Computed values

formula & symmetry & method & result \\
\hline
NaAlP2O7 & P21/c & r²SCAN & electron band mass 0.51 m₀ \\
Ge1 Ru5 Si2 Y2 & P4/mbm, no. 127 & r²SCAN & plasma frequency ωp 3.21 eV; Fermi velocity vF (rms) 4.50 ×10⁵ m/s; λ × ρ0 23.2 ×10⁻¹⁶ Ω m²; plasma frequency along the direction where it is lowest 2.36 eV; maximum plasma energy ħω_p 4.45 eV; resistivity–mean free path product along the best axis 13.5 ×10⁻¹⁶ Ω m² \\
potassium silver cadmium sulfide (KAgCdS2) & P2/c, no. 13 & r2SCAN+rVV10 shifted to the HSE06 gap & photon energy hν at the 1 per micron onset of direct absorption 3.58 eV; calculated absorption onset relative to the band gap 0.60 eV; photon energy hν at the 10 per micron onset of direct absorption 3.96 eV; α at 589 nm (direct transitions only) 0.00 per μm; ideal solar conversion efficiency of a 0.5 micron thick PV cell without phonon-assisted absorption 0.8 % \\
intermetallic CeY3Ru3 & R3m, no. 160 & r²SCAN & bare intraband plasma frequency ħω_p 2.93 eV; lowest-energy plasmon 12.20 eV; solar-weighted absorptance of an optically thick sample 44 %; visible light transmission (VLT) through a 10 nm film 20 %; hyperbolic window width 0.00 eV; ⟨ε2^inter⟩ (800–2500 nm) 34 \\